Simulation summary

With r2SCAN+rVV10, we obtain for C12H12BiCl3N2 (space group No. 2) a conduction-band effective mass along the [110] axis of 1.1 m₀, a m_e* (4° from [1−10]) of 2.0 m₀ and an electron effective mass at 2° from the normal to the ab plane of 9.0 m₀.
Calculations on LiSeH (space group No. 40) with r²SCAN yield an effective electron mass in the b direction of 0.39 m₀, a c-axis electron effective mass of 0.42 m₀ and an a-axis electron effective mass of 0.72 m₀.